First-principles data

RPBE//rev-vdW-DF2 run on the reaction SiH3Cl* → SiH2Cl* + H* on Si-terminated NbSi2(10-12) precovered with 7.8 CH3 per nm², 1.53 nm² cell (remark: the surface itself rearranges; the layer rearranges into a higher form than its reference, and a lower one may exist; may include a further rebuilding of the surface; any barrier to entering the layer is left out) finished: E_TS relative to the gas-phase reactant = 0.70 eV
harmonic transition-state theory on RPBE//rev-vdW-DF2 run on reaction Ti(N(CH3)2)2Cl2* → Ti(N(CH3)2)Cl2* + N(CH3)2* on Si-terminated C54-TiSi2(111) precovered with 7.3 CH3 per nm², supercell area of 1.36 nm² (remark: the surface itself rearranges; the layer rearranges into a lower form than its reference; an adsorbed state may be short-lived; the layer has a lower arrangement that the search missed; counts from the reactant's rearranged layer; the top may be too high, as its layer is in a higher form than the reactant's; may include a further rebuilding of the surface; a lower path, on which other bonds change too, may exist; may be too fast, as any rise to the separated fragments isn't counted; the reactant is unbound in this method, so this means little) finished: lg(k_fwd/s⁻¹) at 200 °C = -52.6, lg(k_fwd/s⁻¹) at 300 °C = -41.8, lg(k_fwd/s⁻¹) at 400 °C = -34.2
DFT-r2SCAN run on amorphous Ga-Zn oxide (Ga:Zn = 1:2), O atom (bonded to 1 Ga and 2 Zn; 3.43 Å from the defect) at interstitial H (charge -1; as a hydroxyl; nearest metals Ga at 2.4 Å, Zn at 2.4 Å, Zn at 2.5 Å, Zn at 2.6 Å and Zn at 2.7 Å) (remark: such values missed their lab check; a learned potential made the glass; metals trap two of the electrons, and in HSE06 such forms are almost never as stable as charge +1; the sign means little, as η is near 1) finished: ¹⁷O C_Q = -4.46 MHz, electric-field-gradient (EFG) asymmetry η = 0.98
r2SCAN+rVV10 run on Janus monolayer of SnS-type Si₂STe with the SiS half above and the SiTe half below, uniform ferroelectric switching at fixed lattice constants, s = path length over every atom (remark: not checked against measurements) finished: polar cation displacement in the armchair direction at s = 2.81 Å = 0.13 Å, polar cation displacement in the armchair direction at s = 3.22 Å = 0.18 Å, polar cation displacement in the armchair direction at s = 3.56 Å = 0.19 Å, polar cation displacement in the armchair direction at s = 3.92 Å = 0.09 Å, polar cation displacement in the armchair direction at s = 4.31 Å = -0.15 Å, polar cation displacement in the armchair direction at s = 4.85 Å = -0.48 Å
DFT-r2SCAN run on V_O near the orthorhombic HfO₂(100)/amorphous SiO₂ interface, 5.8 Å into the orthorhombic HfO2 from interface 1, total charge 0, reaction: among the atoms of the O vacancy + H2, a step that breaks Hf-H and forms Hf-H and Hf-H (remark: one path at one site in one model; not checked against measurements) finished: E_FS relative to neutral site + H₂(g) = -1.34 eV
PBEsol on HSE06 geometries run on 4H-SiC [P63mc], Al on Si's site next to Cl on C's site, 4H polytype, charge -1, spin 1/2, on the hexagonal site of C and the quasi-cubic site of Si, about C1 symmetry, nucleus: C with 4 Si at 1.84 to 1.90 Å, 1.84 Å from the atom with the most spin finished: isotropic ¹³C hyperfine coupling constant = 34.4 MHz, ¹³C anisotropic hyperfine parameter b (A∥ = a + 2b) = 1.63 MHz, site spin magnetisation (Voronoi-cell integration) = 0.031 electrons
transition-state theory with Eckart tunneling on PW6B95-D3(BJ)//ωB97X-D3(BJ) run on the gas-phase abstraction Cu(dmap)2 + CH3 → Cu(CH3N(CH3)CH2C(CH3)O)(dmap) + CH4, dmap: 1-dimethylamino-2-propoxide (remark: not checked against measurements; spin-contaminated) finished: log10 of the bimolecular rate constant in cm³/(molecule·s) at 100 °C (high-pressure limit) = -14.9, log10 of the bimolecular rate constant in cm³/(molecule·s) at 200 °C (high-pressure limit) = -14.6, log10 of the bimolecular rate constant in cm³/(molecule·s) at 300 °C (high-pressure limit) = -14.3, log10 of the bimolecular rate constant in cm³/(molecule·s) at 400 °C (high-pressure limit) = -14.1
r2SCAN ΔSCF run on alpha-quartz GeO₂, pair made of an Y substitutional on Ge and an Y substitutional on Ge, charge 0, atom: O with 1 O at 1.47 Å, 1 Ge at 1.81 Å and 1 Y at 2.52 Å, part of the defect (remark: such values missed their lab check; less sure, as charge may have moved towards the hole) finished: O 1s core-level shift (CLS) referenced to the ideal bulk crystal = 1.72 eV, screening contribution to the O 1s binding-energy shift with respect to the pristine crystal = -0.11 eV
RPBE run on tungsten substituted for nickel at the coincidence interface of NiAl(110) and oxygen-terminated alpha-quartz SiO₂(0001), solute coverage 1 atom per 1.74 nm², 15:8 coincidence cell, 30° rotation, SiO₂ strained 2.9% and 0.8% (remark: the same calculation in r2SCAN missed its lab check; an idealized interface, with no sites tried inside the SiO2; the partner has distorted; the conductor would break within itself first; the fracture surfaces are metastable; the bare oxygen-rich face may have a lower form) finished: Rice-Wang change in cleavage work per impurity atom (negative when embrittling), impurity left on the NiAl side of the cleaved interface = 0.25 eV
DFT-PBEsol run on Pd diffusion in bulk fcc Ir (remark: the same calculation in r2SCAN missed its lab check) finished: substitutional Pd energy relative to the most stable Pd site there = 0.00 eV, E(Pd_Ir + V_Ir pair) − E(most stable Pd state there) = 1.80 eV
DFT-PBEsol run on Co [No. 194], under uniaxial tension along [10-10], all other stress components relaxed (remark: past the first instability in PBEsol) finished: magnetic moment per 2-atom cell at 12.5% tensile strain = 3.26 μ_B, magnetic moment per 2-atom cell at 15% tensile strain = 3.29 μ_B, magnetic moment per 2-atom cell at 17.5% tensile strain = 3.33 μ_B, magnetic moment per 2-atom cell at 20% tensile strain = 3.36 μ_B, magnetic moment per 2-atom cell at 22.5% tensile strain = 3.38 μ_B, magnetic moment per 2-atom cell at 25% tensile strain = 3.4 μ_B
DFT-PBEsol run on Σ3 (55-1)/(117)[1-10] asymmetric tilt grain boundary in fcc Cu, tension along z (GB normal) at 0 K, ε_xx = ε_yy = 0, 53-site bicrystal, min. width 2.5 Å, inter-GB distance 13 Å, ENCUT = 450 eV, ε_zz referred to the pure bicrystal length, σ_zz > 0 for tension (remark: not fully relaxed) finished: axial stress at an applied strain of 15% = 10.1 GPa, axial stress at an applied strain of 18% = 8.5 GPa
HSE06 on r2SCAN geometries run on Ga-Zn-O in the amorphous phase (Ga:Zn at. ratio 2:1), O atom (neighbours Ga at 1.85 Å (which has 4 O), Ga at 1.87 Å (3 O), Zn at 2.15 Å (5 O); 3.6 Å from the defect) at an O vacancy holding one H (charge 0; as H on metal; the missing O was bonded to 2 Ga and 1 Zn; nearest metals Ga at 1.8 Å, Ga at 1.9 Å, Zn at 3.3 Å, Ga at 3.3 Å and Ga at 3.3 Å) (remark: not checked against measurements; a learned potential made the glass; the structure isn't a minimum in HSE06; it may ionize in a larger cell; this form is never the stable one in HSE06) finished: isotropic ¹⁷O hyperfine constant a_iso = -68.5 MHz, principal ¹⁷O HFCC (smallest in magnitude) = -54.5 MHz, principal ¹⁷O hyperfine coupling constant of intermediate magnitude = -55.5 MHz, ¹⁷O hyperfine coupling A_zz (largest-magnitude principal value) = -95.6 MHz
ωB97M-V/SMD//B3LYP-D4 run on third transition state in the aqueous cleavage of the Zr-O bond of Zr(OSiH3)2(OH)-OSiH3 (a cluster model of a silicate of Zr) by HCl, 3 further explicit waters, etchant at 1 mol/L, its parts already together, a path on which the metal first binds the new group; at this point: Zr-O breaks finished: Wiberg bond index (WBI) for the Zr-O bond to the departing group = 0.14, q_IAO(central Zr) = 1.65 e, IAO charge on the leaving O = -0.86 e
ωB97M-V with measured sublimation enthalpies run on WOCl₄(g) + 2 H₂O(g) -> W(s) + 3/2 O₂(g) + 4 HCl(g) (remark: this method missed its lab check) finished: ΔH(298 K) of reaction = 7.53 eV
transition-state theory on rev-vdW-DF2//r2SCAN+rVV10 run on α-cristobalite SiO₂(101) at 4.9 NH₂/nm², etch step (*O)SiF3 + Cl2(g) → *OCl + SiClF3(g) (Cl2 breaking the last Si-O back bond; once the site has reacted with 2 HF), cell area 1.63 nm² (remark: r2SCAN+rVV10 missed its lab check on barriers; a lower path may exist; the surface is metastable, as it has a lower form) finished: log10 of the reaction rate per free site in s⁻¹ from the gas phase at 1 Torr and 25 °C = -40.5, log10 of the reaction rate per free site in s⁻¹ from the gas phase at 1 Torr and 250 °C = -22.3, log10 of the reaction rate per free site in s⁻¹ from the gas phase at 1 Torr and 600 °C = -12.5, log10 k (k in s⁻¹, reaction from the adsorbed state, 25 °C) = -38.9, log10 k (k in s⁻¹, reaction from the adsorbed state, 250 °C) = -17.0, log10 k (k in s⁻¹, reaction from the adsorbed state, 600 °C) = -5.4
LAK on r2SCAN geometries run on non-crystalline Ga₂O₃, O atom (bonded to 3 Ga; 3.89 Å from the defect) at interstitial H (charge -1; as a hydroxyl; nearest metals Ga at 2.3 Å, Ga at 2.3 Å, Ga at 2.4 Å, Ga at 2.5 Å and Ga at 2.9 Å) (remark: such values missed their lab check; a learned potential made the glass; metals trap two of the electrons; includes a lasting rearrangement of the glass) finished: ¹⁷O C_Q = 5.09 MHz
TASK run on interstitial N near the interface of SiO2 on Si3N4, 1.2 Å into the amorphous SiO2 from interface 1, bonded to 1 N at charge +3, bonded to 3 Si at charge -3 (remark: one site in one model; a metastable level in HSE06; includes a wider rearrangement of the stack; the defect moves or rebonds away from this site; its depth differs with its charge; the same calculation in HSE06 missed its lab check) finished: ε(-1/-2) − E_VBM, a-Si₃N₄ = 3.12 eV
RPBE on r2SCAN geometries run on NiSi [No. 62], Nb substitutional on Si (remark: not checked against measurements) finished: defect formation energy of dissolved Nb, chemical potentials fixed by bulk Nb and bulk Si = 1.74 eV
DFT-r2SCAN run on Na interstitial in a-TiB₂, atom relaxed after insertion at the largest voids, unweighted mean over sites (remark: this method missed its lab check; a learned potential made the glass; an estimate, as the glass settled further at some sites; the glass settled further at some sites; single hops understate the barrier to diffusion) finished: E_sol(TS) of the lowest-barrier hop, ref. bulk Na = 5.10 eV
r2SCAN+rVV10 run on fluorinated monoclinic ZrO₂(-111) surface at a F coverage of 18.0 nm⁻², ligand transfer F* + SOCl2 → Cl* + SOFCl, which hands Cl to a top Zr atom (originally bonded to 5 F and 3 O), 1.33 nm² supercell (remark: this method missed its lab check on barriers; a lower path may exist; the barrier may be largely the molecule's release from another site; the products lie above the transition state; the saddle covers only part of the step; the saddle may be that of another motion; the starting site has a lower form; the surface is metastable, as it has a lower form) finished: barrier height measured from the adsorbed state = 0.85 eV, apparent activation barrier relative to the separated reactants = 0.13 eV
PBE0-D3(BJ) on r2SCAN+rVV10 geometries run on glassy As₂Se₃, one NH3 molecule, lowest-energy site in one cell, centered 2.97 Å from the nearest atom of the pristine glass, shortest contact N–As 2.64 Å (remark: not checked against measurements; a learned potential made the glass) finished: solution energy E_sol (gas-phase reference, negative = bound) = -0.56 eV
DFT-r2SCAN run on polar Pca2₁ phase of Hf₀.₅Zr₀.₅O₂ with 12.5 cat.% Y and 6.25 cat.% W, stress-free, single Hf₁₃Zr₁₃Y₄W₂O₆₄ special quasirandom structure, collective polarization reversal through the Pbcm intermediate with oxygen crossing the cation planes (remark: not checked against measurements) finished: polarization switching barrier = 178.5 meV per formula unit, relative energy of the reversed state (initial state = 0, dopants not redistributed) = 2.7 meV per formula unit, switched charge density along c divided by two (P_s) = 74.0 μC cm⁻²
ωB97M-V with measured sublimation enthalpies and rev-vdW-DF2's formation energy of the solid run on reaction Ru(Me-amd)2(CO)2(g) + Al(CH3)3(g) → RuAl(s) + 7/2 C2H4(g) + 4 HCN(g) + 2 CO(g) + 9/2 H2(g), Me-amd: N,N'-dimethylacetamidinate (remark: this method missed its lab check) finished: ΔH(298 K) of reaction = 7.41 eV